crystal  symmetry  case  functional  remark  minimum optical phonon frequency ω<sub>min</sub> at the Γ point (imaginary modes negative) [cm⁻¹]
NaO<sub>3</sub>  No. 4  at 10 GPa  r2SCAN  doubtful: the cells may differ in a second way, such as a distortion that only some of them made, so their differences needn't come from the stated change  133.6
VB  No. 62  -  HSE06  -  278.7
Cd<sub>2</sub>SnS<sub>2</sub>Te  No. 156  using the Cd<sub>2</sub>ZnS<sub>2</sub>Te cell parameters  PBEsol  -  -45.25
Cd<sub>2</sub>MnTe<sub>3</sub>  No. 186  -  r2SCAN  not the ground state  18.45